compound, space group, method, result
SrHf2F11, Ibam, DFT-r2SCAN, average Bader volume of Sr 16.3 Å3; average Bader volume of Hf 9.6 Å3; average Bader volume of F 15.5 Å3
F6Fr2LuRb, No. 225, DFT-r2SCAN, convex hull distance ΔE_hull 0.0 meV atom⁻¹; volumetric mass density 6.10 g/cm3; E_form (SOC) -3.533 eV per atom
BeZnSi2As4, I-4, DFT-HSE06, calculated minimum direct band gap 1.76 eV; bandgap calculated with spin–orbit coupling (SOC) 1.65 eV; calculated minimum direct band gap with spin-orbit coupling 1.65 eV
AgIn5Zr6, No. 65, DFT-r2SCAN, E_f -0.37 eV per atom
As2Ba, No. 14, r2SCAN+rVV10, m*_DOS (electrons) 0.49 m₀; conduction band effective density of states Nc at room temperature 8.5e+18 cm⁻³; E_CB2 − E_CB1 0.27 eV; mh* 0.97 m₀; hole density-of-states effective mass 1.5 m₀; effective density of states in the valence band at room temperature 4.6e+19 cm⁻³
Au2Sr, No. 141, DFT-r2SCAN, dNN(Au–Au) 2.70 angstrom; NN Sr–Au separation 3.30 angstrom
Na3Li2AgCl6, C2/m, DFT-r2SCAN, average Bader volume of Na 8.9 Å3; average Bader volume of Li 3.9 Å3; average Bader volume of Ag 19.3 Å3; average Bader volume of Cl 31.6 Å3
C24H32Cl4N8O2Pt, No. 2, r2SCAN+rVV10, number of electrons in occupied 2p states per C atom 2.8; DOS-weighted average of E − E_VBM over occupied C 2p states -4.74 eV; number of electrons in occupied 2p states per O atom 4.0; DOS-weighted average of E − E_VBM over occupied O 2p states -5.63 eV; number of electrons in occupied 3p states per Cl atom 5.4; DOS-weighted average of E − E_VBM over occupied Cl 3p states -2.00 eV